Computed values

| formula | case | theory | remark | result |
|---|---|---|---|---|
| amorphous Ga-Zn-O with Ga:Zn = 1:1 | O atom (of those within 4 Å) whose 1s level changes most at an O vacancy (charge 0) | r2SCAN with a full core hole | such values missed their lab check; a learned potential made the glass; some sites include a lasting rearrangement of the glass | mean change in the O K-edge absorption threshold of each atom on introducing the defect, over the 4 O atoms bonded to 3 Ga -0.49 eV; O K-edge XAS onset shift vs. the same atom without the defect (mean of the 6 sites with 1 Ga and 2 Zn nearest neighbors) -0.36 eV; O K-edge XAS onset shift vs. the same atom without the defect (mean of the 5 sites with 1 Ga and 3 Zn nearest neighbors) 0.17 eV; site-averaged oxygen K-edge X-ray absorption centroid shift (32 sites, each referenced to the same atom without the defect) 0.04 eV; defect-induced shift of the O K-edge XAS centroid for the same atom (lowest of 32 sites) -0.48 eV; change in centroid energy of an atom's O K-edge absorption on introducing the defect, highest of 32 sites 0.56 eV |
| amorphous In-Zn-O with In:Zn = 1:3 | O atom (neighbours Zn at 1.90 Å (which has 4 O), Zn at 2.01 Å (4 O), Zn at 2.02 Å (4 O), In at 2.08 Å (5 O); 2.39 Å from the defect) at an O vacancy (charge +2; the missing O was bonded to 2 In and 2 Zn; nearest metals Zn at 2.1 Å, Zn at 2.5 Å, In at 2.5 Å, Zn at 2.9 Å and In at 2.9 Å) | r2SCAN with half a core hole | such values missed their lab check; a learned potential made the glass; includes a lasting rearrangement of the glass | O K-edge onset energy relative to that of the same atom in the defect-free cell -0.22 eV; O K-edge XAS spectral centroid relative to that of the same atom in the absence of the defect 0.19 eV |
| amorphous In-Zn-O with In:Zn = 1:5 | O atom (neighbours Zn at 1.96 Å (which has 4 O), Zn at 1.98 Å (4 O), Zn at 2.13 Å (4 O), In at 2.17 Å (5 O); 2.84 Å from the defect) at an O vacancy (charge 0; the missing O was bonded to 4 Zn; nearest metals Zn at 1.7 Å, Zn at 1.9 Å, Zn at 2.1 Å, Zn at 2.8 Å and Zn at 2.9 Å) | r2SCAN with a full core hole | such values missed their lab check; a learned potential made the glass; it may ionize in a larger cell | O K-edge onset energy relative to that of the same atom in the defect-free cell 0.23 eV; O K-edge XAS spectral centroid relative to that of the same atom in the absence of the defect 0.01 eV |
| amorphous In-Ga-Zn oxide (In:Ga:Zn = 3:1:1) | O atom (neighbours Ga at 1.90 Å (which has 5 O), In at 2.01 Å (4 O), In at 2.03 Å (5 O); 2.67 Å from the defect) at an O vacancy (charge 0; the missing O was bonded to 4 In; nearest metals In at 1.9 Å, In at 2.3 Å, In at 2.6 Å, In at 2.6 Å and In at 2.8 Å) | LAK with a full core hole on r2SCAN geometries | such values missed their lab check; a learned potential made the glass; it may ionize in a larger cell | O K-edge onset energy relative to that of the same atom in the defect-free cell -0.36 eV; O K-edge XAS spectral centroid relative to that of the same atom in the absence of the defect -0.01 eV |
| amorphous Ga-Zn-O with Ga:Zn = 2:1 | O atom (neighbours Ga at 1.86 Å (which has 4 O), Ga at 1.89 Å (4 O), Ga at 1.95 Å (3 O); 3.18 Å from the defect) at an O vacancy (charge 0; the missing O was bonded to 2 Ga and 1 Zn; nearest metals Zn at 1.6 Å, Ga at 1.7 Å, Ga at 2.4 Å, Ga at 3.1 Å and Ga at 3.2 Å) | LAK with a full core hole on r2SCAN geometries | such values missed their lab check; a learned potential made the glass | O K-edge onset energy relative to that of the same atom in the defect-free cell -0.61 eV; O K-edge XAS spectral centroid relative to that of the same atom in the absence of the defect 0.15 eV |
| amorphous In-Ga-Zn oxide (In:Ga:Zn = 1:2:1) | O atom (neighbours Ga at 1.95 Å (which has 4 O), Zn at 2.07 Å (3 O), Zn at 2.09 Å (5 O), In at 2.11 Å (4 O); 2.42 Å from the defect) at an O vacancy (charge 0; the missing O was bonded to 1 In, 1 Ga and 1 Zn; nearest metals Ga at 1.6 Å, Zn at 1.8 Å, In at 2.5 Å, Zn at 3.2 Å and Ga at 3.3 Å) | r2SCAN with a full core hole | such values missed their lab check; a learned potential made the glass | O K-edge onset energy relative to that of the same atom in the defect-free cell -1.20 eV; O K-edge XAS spectral centroid relative to that of the same atom in the absence of the defect -0.35 eV |
| amorphous 3:2:1 indium-gallium-zinc oxide | O atom (of those within 4 Å) whose 1s level changes most at an O vacancy (charge +2) | LAK with a full core hole on r2SCAN geometries | such values missed their lab check; a learned potential made the glass; some sites aren't minima in HSE06; some sites include a lasting rearrangement of the glass | mean change in the O K-edge absorption threshold of each atom on introducing the defect, over the 3 O atoms bonded to 3 In -0.89 eV; O K-edge XAS onset shift vs. the same atom without the defect (mean of the 4 sites with 3 In and 1 Ga nearest neighbors) 0.00 eV; mean change in the O K-edge absorption threshold of each atom on introducing the defect, over the 3 O atoms bonded to 4 In -0.58 eV; O K-edge XAS onset shift vs. the same atom without the defect (mean of the 3 sites with 1 In and 2 Ga nearest neighbors) -0.14 eV; O K-edge NEXAFS onset shift from the defect-free reference at the same atom, averaged over 5 sites with 1 In, 1 Ga and 1 Zn nearest neighbors 0.05 eV; O K-edge NEXAFS onset shift from the defect-free reference at the same atom, averaged over 3 sites with 1 In, 1 Ga and 2 Zn nearest neighbors -0.36 eV |
| amorphous In-Ga-O with In:Ga = 1:1 | O atom (neighbours Ga at 1.98 Å (which has 5 O), In at 2.03 Å (4 O), In at 2.16 Å (5 O); 2.78 Å from the defect) at an O vacancy (charge +2; the missing O was bonded to 1 In and 2 Ga; nearest metals In at 2.4 Å, Ga at 2.9 Å, In at 3.3 Å, Ga at 3.4 Å and Ga at 3.5 Å) | r2SCAN with half a core hole | such values missed their lab check; a learned potential made the glass; includes a lasting rearrangement of the glass | O K-edge onset energy relative to that of the same atom in the defect-free cell -0.80 eV; O K-edge XAS spectral centroid relative to that of the same atom in the absence of the defect -0.29 eV |
| amorphous InGaZnO4 of low density (5.24 g/cm³) | O atom (neighbours Ga at 1.80 Å (which has 4 O), Zn at 1.91 Å (2 O), In at 2.12 Å (5 O); 3.22 Å from the defect) at an O vacancy (charge 0; the missing O was bonded to 2 In, 1 Ga and 1 Zn; nearest metals Ga at 1.6 Å, Zn at 1.7 Å, In at 2.5 Å, In at 3.2 Å and Ga at 3.8 Å) | r2SCAN with a full core hole | such values missed their lab check; a learned potential made the glass | O K-edge onset energy relative to that of the same atom in the defect-free cell -0.50 eV; O K-edge XAS spectral centroid relative to that of the same atom in the absence of the defect 0.16 eV |
| amorphous In-Zn-O with In:Zn = 1:1 | O atom (of a hydroxyl; neighbours Zn at 2.03 Å (which has 4 O), In at 2.22 Å (6 O), In at 2.41 Å (5 O); H at 0.980 Å; 0.98 Å from the defect) at interstitial H (charge +1; as a hydroxyl; nearest metals In at 2.4 Å, Zn at 2.4 Å, In at 2.7 Å, Zn at 2.7 Å and In at 2.7 Å) | r2SCAN with a full core hole | such values missed their lab check; a learned potential made the glass | O K-edge onset energy relative to that of the same atom in the defect-free cell 2.04 eV; O K-edge XAS spectral centroid relative to that of the same atom in the absence of the defect 0.83 eV |
| amorphous 2:1:2 indium-gallium-zinc oxide | O atom (of a hydroxyl; neighbours In at 2.10 Å (which has 5 O), In at 2.20 Å (6 O); H at 1.008 Å; 1.01 Å from the defect) at interstitial H (charge +1; as a hydroxyl; nearest metals Zn at 2.5 Å, In at 2.6 Å, In at 2.7 Å, Zn at 2.9 Å and In at 3.1 Å) | LAK with a full core hole on r2SCAN geometries | such values missed their lab check; a learned potential made the glass | O K-edge onset energy relative to that of the same atom in the defect-free cell 1.50 eV; O K-edge XAS spectral centroid relative to that of the same atom in the absence of the defect 1.20 eV |
| amorphous In-Ga oxide (In:Ga = 2:1) | O atom (of a hydroxyl; neighbours In at 2.11 Å (which has 5 O), In at 2.25 Å (5 O), In at 2.31 Å (6 O); H at 0.989 Å; 0.99 Å from the defect) at interstitial H (charge +1; as a hydroxyl; nearest metals In at 2.5 Å, In at 2.6 Å, Ga at 2.6 Å, In at 2.6 Å and In at 2.7 Å) | LAK with a full core hole on r2SCAN geometries | such values missed their lab check; a learned potential made the glass | O K-edge onset energy relative to that of the same atom in the defect-free cell 2.32 eV; O K-edge XAS spectral centroid relative to that of the same atom in the absence of the defect 0.81 eV |
| a-Ga2O3 | O atom (neighbours Ga at 1.87 Å (which has 4 O), Ga at 1.91 Å (4 O), Ga at 1.92 Å (3 O); 3.22 Å from the defect) at an O vacancy (charge 0; the missing O was bonded to 3 Ga; nearest metals Ga at 1.4 Å, Ga at 1.7 Å, Ga at 2.5 Å, Ga at 3.3 Å and Ga at 3.4 Å) | r2SCAN with a full core hole | such values missed their lab check; a learned potential made the glass | O K-edge onset energy relative to that of the same atom in the defect-free cell -0.59 eV; O K-edge XAS spectral centroid relative to that of the same atom in the absence of the defect 0.02 eV |
| amorphous In-Ga-Zn oxide (In:Ga:Zn = 2:3:1) | O atom (neighbours Ga at 1.85 Å (which has 4 O), Ga at 1.91 Å (4 O), In at 2.29 Å (5 O); 1.82 Å from the defect) at an O vacancy (charge +2; the missing O was bonded to 1 In, 2 Ga and 1 Zn; nearest metals Ga at 1.9 Å, Ga at 2.2 Å, Zn at 2.3 Å, In at 2.7 Å and Ga at 3.0 Å) | r2SCAN with a full core hole | such values missed their lab check; a learned potential made the glass | O K-edge onset energy relative to that of the same atom in the defect-free cell 0.12 eV; O K-edge XAS spectral centroid relative to that of the same atom in the absence of the defect -0.16 eV |
| amorphous Ga-Zn-O with Ga:Zn = 1:5 | O atom (neighbours Ga at 1.88 Å (which has 4 O), Zn at 1.96 Å (4 O), Zn at 2.09 Å (4 O), Zn at 2.18 Å (4 O); 2.66 Å from the defect) at an O vacancy (charge +2; the missing O was bonded to 1 Ga and 2 Zn; nearest metals Zn at 2.3 Å, Zn at 2.6 Å, Zn at 2.7 Å, Zn at 2.7 Å and Ga at 3.1 Å) | r2SCAN with a full core hole | such values missed their lab check; a learned potential made the glass; includes a lasting rearrangement of the glass | O K-edge onset energy relative to that of the same atom in the defect-free cell -0.16 eV; O K-edge XAS spectral centroid relative to that of the same atom in the absence of the defect 0.24 eV |
| amorphous In-Ga-O with In:Ga = 1:5 | O atom (neighbours Ga at 1.87 Å (which has 4 O), Ga at 1.90 Å (4 O), Ga at 2.03 Å (4 O); 2.38 Å from the defect) at an O vacancy (charge 0; the missing O was bonded to 1 In and 2 Ga; nearest metals Ga at 1.4 Å, In at 1.7 Å, Ga at 2.6 Å, Ga at 3.5 Å and Ga at 3.5 Å) | r2SCAN with a full core hole | such values missed their lab check; a learned potential made the glass; includes a lasting rearrangement of the glass | O K-edge onset energy relative to that of the same atom in the defect-free cell 0.07 eV; O K-edge XAS spectral centroid relative to that of the same atom in the absence of the defect 0.10 eV |
| amorphous 4:1:1 indium-gallium-zinc oxide | O atom (neighbours In at 2.14 Å (which has 5 O), In at 2.20 Å (6 O), In at 2.26 Å (6 O), In at 2.27 Å (5 O); 3.6 Å from the defect) at an O vacancy (charge +2; the missing O was bonded to 3 In; nearest metals In at 2.3 Å, In at 2.4 Å, In at 2.8 Å, In at 3.6 Å and In at 3.6 Å) | r2SCAN with a full core hole | such values missed their lab check; a learned potential made the glass; includes a lasting rearrangement of the glass | O K-edge onset energy relative to that of the same atom in the defect-free cell -0.43 eV; O K-edge XAS spectral centroid relative to that of the same atom in the absence of the defect -0.16 eV |
| amorphous Ga-Zn-O with Ga:Zn = 1:2 | O atom (neighbours Zn at 1.86 Å (which has 3 O), Ga at 1.87 Å (4 O), Ga at 1.97 Å (4 O); 2.21 Å from the defect) at an O vacancy (charge +2; the missing O was bonded to 1 Ga and 3 Zn; nearest metals Ga at 2.1 Å, Zn at 2.2 Å, Zn at 2.4 Å, Zn at 3.1 Å and Zn at 3.1 Å) | LAK with a full core hole on r2SCAN geometries | such values missed their lab check; a learned potential made the glass | O K-edge onset energy relative to that of the same atom in the defect-free cell -0.29 eV; O K-edge XAS spectral centroid relative to that of the same atom in the absence of the defect -0.26 eV |
| amorphous Ga-Zn oxide (Ga:Zn = 5:1) | O atom (of a hydroxyl; neighbours Ga at 1.86 Å (which has 5 O), Ga at 1.94 Å (5 O); H at 0.997 Å; 1.0 Å from the defect) at interstitial H (charge +1; as a hydroxyl; nearest metals Ga at 2.3 Å, Ga at 2.3 Å, Ga at 2.5 Å, Ga at 3.3 Å and Ga at 3.3 Å) | LAK with a full core hole on r2SCAN geometries | such values missed their lab check; a learned potential made the glass | O K-edge onset energy relative to that of the same atom in the defect-free cell 1.70 eV; O K-edge XAS spectral centroid relative to that of the same atom in the absence of the defect 1.17 eV |
| amorphous In-Ga-O with In:Ga = 3:1 | O atom (of a hydroxyl; neighbours In at 2.24 Å (which has 6 O), In at 2.40 Å (6 O), In at 2.47 Å (6 O); H at 0.977 Å; 0.98 Å from the defect) at interstitial H (charge +1; as a hydroxyl; nearest metals In at 2.4 Å, In at 2.6 Å, In at 2.6 Å, In at 2.8 Å and In at 2.9 Å) | r2SCAN with half a core hole | such values missed their lab check; a learned potential made the glass | O K-edge onset energy relative to that of the same atom in the defect-free cell 1.86 eV; O K-edge XAS spectral centroid relative to that of the same atom in the absence of the defect 1.40 eV |
| amorphous In-Ga-Zn oxide (In:Ga:Zn = 1:1:4) | O atom (neighbours Zn at 1.94 Å (which has 4 O), Zn at 1.98 Å (4 O), Zn at 2.01 Å (4 O), Zn at 2.17 Å (5 O); 2.06 Å from the defect) at an O vacancy (charge +2; the missing O was bonded to 4 Zn; nearest metals Zn at 1.9 Å, Zn at 2.0 Å, Zn at 2.2 Å, Zn at 2.5 Å and Zn at 3.4 Å) | r2SCAN with a full core hole | such values missed their lab check; a learned potential made the glass; includes a lasting rearrangement of the glass | O K-edge onset energy relative to that of the same atom in the defect-free cell -0.82 eV; O K-edge XAS spectral centroid relative to that of the same atom in the absence of the defect 0.19 eV |
| amorphous In-Zn-O with In:Zn = 5:1 | O atom (of a hydroxyl; neighbours In at 2.24 Å (which has 6 O), In at 2.27 Å (6 O), In at 2.33 Å (6 O); H at 1.007 Å; 1.01 Å from the defect) at interstitial H (charge +1; as a hydroxyl; nearest metals Zn at 2.2 Å, In at 2.5 Å, In at 2.5 Å, Zn at 2.7 Å and In at 2.8 Å) | r2SCAN with a full core hole | such values missed their lab check; a learned potential made the glass | O K-edge onset energy relative to that of the same atom in the defect-free cell 1.93 eV; O K-edge XAS spectral centroid relative to that of the same atom in the absence of the defect 1.42 eV |
| amorphous 2:1:1 indium-gallium-zinc oxide | O atom (of a hydroxyl; neighbours Zn at 2.06 Å (which has 4 O), In at 2.23 Å (5 O), In at 2.42 Å (6 O); H at 0.978 Å; 0.98 Å from the defect) at interstitial H (charge +1; as a hydroxyl; nearest metals Zn at 2.5 Å, In at 2.7 Å, In at 2.8 Å, In at 3.2 Å and In at 3.2 Å) | r2SCAN with half a core hole | such values missed their lab check; a learned potential made the glass | O K-edge onset energy relative to that of the same atom in the defect-free cell 2.06 eV; O K-edge XAS spectral centroid relative to that of the same atom in the absence of the defect 1.41 eV |
| amorphous In-Zn-O with In:Zn = 1:2 | O atom (of a hydroxyl; neighbours In at 2.09 Å (which has 5 O), In at 2.17 Å (6 O); H at 0.980 Å; 0.98 Å from the defect) at interstitial H (charge +1; as a hydroxyl; nearest metals Zn at 2.3 Å, In at 2.6 Å, In at 2.8 Å, In at 2.9 Å and Zn at 3.2 Å) | r2SCAN with a full core hole | such values missed their lab check; a learned potential made the glass | O K-edge onset energy relative to that of the same atom in the defect-free cell 2.12 eV; O K-edge XAS spectral centroid relative to that of the same atom in the absence of the defect 0.81 eV |